According to PBE+D3(BJ)+SOC, cubic ordered In0.75Ga0.25P [P-43m] (+2.4% biaxial strain in the (111) plane) has a directionally averaged hole effective mass (harmonic mean) of 0.138 m_0. According to DFT-LDA, orthorhombic Sb2Te3 (diantimony tritelluride) [Pnma] (remark: doubtful: the gap is so narrow that the bands may be inverted) has a directionally averaged hole effective mass (harmonic mean) of 0.870 m_0. Measurements on Sb2Te3 (trigonal, R-3m) find a hole mass of 0.34 m_e (density-of-states). At the DFT (PBE) level, a 2D sheet of CdF2 (cadmium difluoride) (remark: doubtful) shows a directionally averaged hole effective mass (harmonic mean) of 1.861 m_0. According to DFT (PBE), orthorhombic Pb2ZrTiO6 (lead zirconate titanate 50/50) [Pmm2] (+2.25% shear strain between [100] and [001]) (remark: doubtful) has a directionally averaged hole effective mass (harmonic mean) of 0.581 m_0. According to PBE+D3(BJ), orthorhombic ordered SnS1.5Se0.5 [Pmc2_1] (+1.2% uniaxial strain along [010]) (remark: doubtful) has a directionally averaged hole effective mass (harmonic mean) of 0.800 m_0. According to rev-vdW-DF2, trigonal ordered WS0.75Se1.25 [P3m1] (+1% biaxial strain in the (0001) plane) has a directionally averaged hole effective mass (harmonic mean) of 0.790 m_0, a strain energy per atom of 2.851 meV per atom and a mean in-plane stress σ_∥ (positive = tensile) of 2.404 GPa. According to DFT (PBE), tetragonal Sc2AsPO8 [I-4m2] (+3% uniaxial strain along [100], other dimensions held) has a directionally averaged hole effective mass (harmonic mean) of 3.227 m_0, a strain energy per atom of 6.139 meV per atom and a uniaxial stress σ (positive in tension) of 5.588 GPa. At the mBJ level, beta-quartz germanium(IV) oxide [P6_222] (remark: doubtful) shows a directionally averaged hole effective mass (harmonic mean) of 6.872 m_0. According to AM05, tetragonal indium scandium aluminum nitride (InSc2AlN4) [P-4m2] (-0.75% biaxial strain in the (001) plane) (remark: doubtful) has a directionally averaged hole effective mass (harmonic mean) of 1.056 m_0. According to DFT (PBEsol), monoclinic Sn2GeSiO8 [C2/m] has a directionally averaged hole effective mass (harmonic mean) of 1.393 m_0 and an energy difference ΔE with respect to the P2/m ordered configuration of -14.19 meV per atom. According to DFT (PBE), eitelite Na2MgC2O6 (remark: doubtful) has a directionally averaged hole effective mass (harmonic mean) of 7.016 m_0. According to DFT (PBE), cubic GeHf5N8 [F-43m] (remark: doubtful) has a directionally averaged hole effective mass (harmonic mean) of 0.695 m_0.